Computed values

bare Al(111), ordered monolayer of the phosphonic acid C18H39O3P (R-PO(OH)2 → RPO3H* + ½ H2, R = octadecyl), 4.15 molecules per nm², 2 per cell
functional: optB88-vdW on rev-vdW-DF2 geometries
remark: not checked against measurements; noisy by about 0.05 eV
work function of the uncoated surface: 4.21 eV

pristine Ir(111), ordered monolayer of the phosphonic acid C7H9O3P (R-PO(OH)2 → RPO3H* + ½ H2, R = benzyl), 2-molecule cell, 4.49 molecules/nm²
functional: r²SCAN+rVV10 on rev-vdW-DF2 geometries
remark: not checked against measurements
work function of the uncoated surface: 5.64 eV

pristine Ni(111), ordered monolayer of the carboxylic acid C9H18O2 (R-COOH → RCOO* + ½ H2, R = octyl), 1-molecule cell, 3.85 molecules/nm²
functional: optB88-vdW on rev-vdW-DF2 geometries
remark: not checked against measurements; noisy by about 0.05 eV
work function of the uncoated surface: 5.39 eV

pristine Cu(110), ordered monolayer of the thiol C6H6S (R-SH → RS* + ½ H2, R = phenyl), 1-molecule cell, 3.72 molecules/nm²
functional: rev-vdW-DF2
remark: not checked against measurements
work function of the uncoated surface: 4.74 eV

Ta-terminated (0001) face of θ-TaN, ordered monolayer of the phosphonic acid C6H7O3P (R-PO(OH)2 → RPO3H* + ½ H2, R = phenyl), 1-molecule cell, 3.36 molecules/nm²
functional: BEEF-vdW on rev-vdW-DF2 geometries
remark: not checked against measurements
work function of the uncoated surface: 5.25 eV